r2SCAN on r2SCAN+rVV10 geometries run on bare Co(0001), surface Co atom (bonded to 9 Co, and to O of the adsorbate; 0.3 Å above the adsorbate-free surface's top heavy atom) beside intact adsorbed N2O, coverage 1.19 per nm² (remark: at best metastable, as a reacted form is lower) finished: net Bader charge of the cobalt atom in the ground state = 0.28 e, q_Bader(Co) with the core hole (hole charge included) = 0.14 e, local spin moment ms(Co) in the ground state = 1.98 μB, site-resolved Co spin moment after core-hole creation = 0.59 μB